First-principles data

| crystal | symmetry | functional | result |
|---|---|---|---|
| Ni4Ag | R-3m | GGA-PBEsol | average volume per atom 11.7 Å³ per atom |
| Hf3TaP4 | P3m1 | HSE | heat of formation -1.26 eV per atom |
| GaAlNP | P3m1 | r2SCAN-L | average volume per atom 15.2 Å³ per atom |
| HfVW | P4/nmm | HSE | density of electronic states g(E) within roughly 0.2 eV on either side of the Fermi level 0.834 states/eV per atom |